[vdW-DF-cx] HfTaN (P4/nmm): theoretical bandgap = 0.00 eV